{"formula": "monoclinic HfO2", "sg": "P2_1/c, #14", "case": "nearest-neighbor V_Hf–Nb_Hf pair, ground-state structure at each charge state q", "xc": "HSE06", "remark": "not checked against measurements", "min eig(Pij), elastic dipole tensor, q = -3, EF − E_VBM = 0 (positive for expansion) [eV]": -2.2, "elastic dipole P_mid (intermediate eigenvalue, positive for outward expansion of the crystal), charge -3, EF = VBM [eV]": 1.3, "largest elastic dipole eigenvalue at charge -3, Fermi energy at the valence-band maximum (positive if the lattice expands) [eV]": 14.4}
{"formula": "Cu", "sg": "Fm-3m, #225", "case": "decohesion at a (111) layer of indium atoms substituting for copper, Γ_In = 6.03 nm⁻² (1 per 3 primitive 2D cells), cell charge q = 0, cleaved between atomic planes spaced by 2.06 Å", "xc": "r²SCAN+rVV10 on r²SCAN geometries", "remark": "the same calculation in r2SCAN missed its lab check", "segregation energy per In atom from the bulk to the relaxed fracture surface (negative for an embrittler) [eV]": -1.29, "relative shift of the relaxed separation work from the pure-crystal value [%]": -33.3}
{"formula": "HCOO on acac-precovered Ir(111) (1.9 acac/nm²)", "case": "1.61 nm² cell, acac: acetylacetonate", "xc": "rev-vdW-DF2", "net Bader charge of the adsorbate [e]": -0.52, "adsorbate-induced work function change [eV]": -0.11, "highest unscaled harmonic adsorbate frequency ω_max [cm-1]": 2946}
{"formula": "bare (10-10)-oriented AlN surface", "case": "ordered monolayer of the carboxylic acid C7HF5O2 (R-COOH → RCOO* + H*, R = pentafluorophenyl, H* on a surface anion)", "xc": "rev-vdW-DF2", "remark": "not checked against measurements; a small difference, which magnifies errors", "grafting energy per additional molecule between grafting densities of 2.59 and 3.24 nm⁻² (negative = favourable) [eV]": -5.3, "grafting energy per additional molecule between grafting densities of 3.24 and 4.32 nm⁻² (negative = favourable) [eV]": -2.7}
{"formula": "acetic acid adsorbed on fluorinated bixbyite Y2O3(111), with 9.3 F per nm²", "case": "coverage 0.52 per nm², reacted: split into C2H3O2 (on Y) and H (on O), 1 O-H bond opened", "xc": "HSE06-D3//r²SCAN+rVV10", "remark": "not checked against measurements; one of several forms of this termination; other products may be lower", "reactive adsorption energy from the gas (negative if exothermic) [eV]": -1.65}
{"formula": "hydroxylated monoclinic ZrO2(-111) surface (4.5 bridging OH/nm²)", "case": "C atom (bonded to H, C and N; 2.9 Å above the adsorbate-free surface's top heavy atom) of intact adsorbed imidazole, 0.75 nm⁻² coverage", "xc": "HSE06 ΔSCF on r²SCAN+rVV10 geometries", "remark": "its lab check passed, but had no case like this", "C 1s core ionization energy (relative to the vacuum level of the surface with no adsorbate, calibrated using one experimental peak) [eV]": 291.13}
{"formula": "bare InP(110) surface with no adsorbates", "case": "band of the Hf-P stretch of P bonded to Hf and three In (mixed with the symmetric Hf-Cl stretch of Cl bonded to Hf and In; motion of the slab's own bonds; one mode per cell) at the reacting site after the step HfCl4 → HfCl3* + Cl*, in-plane cell area of 1.5 nm²", "xc": "PBEsol", "remark": "the product may have lower forms", "bond length averaged over the stretching bonds [Å]": 2.480}
{"formula": "β-Si3N4(0001) with surface densities of 6.0 NH2/nm² and 6.0 NH/nm²", "case": "etch step (*N)2(*NH)Si(NH2) + HF(g) + MeOH(g) → (*N)2(*NH)SiF + CH3OH(g) + NH3(g) (HF replacing NH2, with MeOH as the proton's relay), surface area of 1.50 nm² per cell", "xc": "rev-vdW-DF2//r²SCAN+rVV10", "remark": "not checked against measurements; a proton is already shared or passed in the adsorbed state; other bonds change too", "combined adsorption energy of the two reactant molecules before reaction (negative = exothermic) [eV]": -1.38}
{"formula": "glassy GaF3", "case": "reaction Ga* + 3 F* + 2 HCOOH(g) → Ga vacancy + GaF(HCOO)2(g) + 2 HF(g) at a top Ga atom (originally bonded to 5 F), surface area of 1.39 nm² per cell", "xc": "RPBE//r²SCAN+rVV10", "remark": "r2SCAN+rVV10 missed its lab check on which materials etch; one site of one small amorphous model", "overall energy of reaction per atom etched [eV]": 1.47}
{"formula": "B4 ZnO", "case": "nearest-neighbor V_Zn–Li_Zn pair, charge -1, spin 1, about C1 symmetry, nucleus: Zn with 4 O at 1.94 to 2.00 Å, 5.33 Å from the atom with the most spin", "xc": "PBEsol on HSE06 geometries", "eQV_zz/h (⁶⁷Zn) [MHz]": 11.7, "site spin magnetisation (Voronoi-cell integration) [electrons]": 0.012}
{"formula": "4H-SiC", "case": "nearest-neighbor C_i–P_C pair, quasi-cubic (k) C site, total magnetic moment 1 μB for q = +2 and 0 μB for q = +1, metastable configuration for q = +1", "xc": "r²SCAN + one-dimensional multiphonon theory with HSE06 coupling", "remark": "the pair isn't bound at some charges; such values missed their lab check badly, and real capture can be far faster", "direct non-radiative multiphonon capture cross-section for holes at 300 K, defect initially in charge state +1 [cm²]": 3.2e-18}
{"formula": "hydroxylated hexagonal La2O3(0001), with 10.0 OH per nm²", "case": "band of the O-H stretch of hydrogen-bonded OH bonded to Hf and two La (one mode per cell) at the reacting site after the step O-HfCl3* + H2O → O-HfCl2(OH)* + HCl (earlier: HfCl4 binds at O-H and loses Cl as HCl), 1.2 nm² cell", "xc": "rev-vdW-DF2", "remark": "such values missed their lab check in r2SCAN+rVV10; one of several forms of this termination; the product may have lower forms", "harmonic vibrational frequency [cm-1]": 3378}